Simulation summary

KTe$_2$Y (No. 166)
functional: GGA-PBEsol
maximum zone-centre vibrational frequency of the computational cell: 182.2 cm^-1

Cu2CoCrO4 (C2/m), +1.2% biaxial strain in the (001) plane
functional: PET-OMat-S (machine-learned potential)
maximum zone-centre vibrational frequency of the computational cell: 718.0 cm^-1
strain energy per atom: 2.254 meV atom⁻¹
mean biaxial stress (tension positive): 2.638 GPa

ZnAlCl₄ (P1̄)
functional: r2SCAN+D3(BJ)
maximum zone-centre vibrational frequency of the computational cell: 549.6 cm^-1

Cl$_2$La$_2$SeTe (No. 25)
functional: HSE06+D3(BJ)
maximum zone-centre vibrational frequency of the computational cell: 220.3 cm^-1

antiperovskite Ca3SnO (Pm-3m)
functional: r2SCAN meta-GGA
maximum zone-centre vibrational frequency of the computational cell: 352.9 cm^-1

H$_3$IS (No. 160)
functional: rVV10
maximum zone-centre vibrational frequency of the computational cell: 2150 cm^-1

BrClH$_2$O$_2$PbSr (No. 8)
functional: r2SCAN meta-GGA
maximum zone-centre vibrational frequency of the computational cell: 3766 cm^-1
E$_{mix}$ (ref. SrH$_2$PbO$_2$Br$_2$ and SrH$_2$PbO$_2$Cl$_2$, both Cm): 4.145 meV atom⁻¹

Ge$_4$Si$_3$Sn (No. 215)
functional: GFN1-xTB (tight binding)
maximum zone-centre vibrational frequency of the computational cell: 334.2 cm^-1
E$_{mix}$ (ref. SiGe and SnGe, both F-43m): -25.58 meV atom⁻¹

bismuth oxytelluride (No. 139)
functional: r2SCAN meta-GGA
maximum zone-centre vibrational frequency of the computational cell: 475.4 cm^-1

VPdPt2 (P4/mmm)
functional: SevenNet-0 (machine-learned potential)
maximum zone-centre vibrational frequency of the computational cell: 186.7 cm^-1
E$_{mix}$ (ref. VPt$_3$ and VPd$_3$, both Pm-3m): -15.13 meV atom⁻¹

CCoMgNi$_2$ (No. 123)
functional: HSE06 hybrid DFT
remark: doubtful: a missing or small moment may come from starting with too little spin, or none
maximum zone-centre vibrational frequency of the computational cell: 854.9 cm^-1

O$_4$PtRu (No. 65)
functional: GGA-PBEsol
remark: doubtful
maximum zone-centre vibrational frequency of the computational cell: 724.3 cm^-1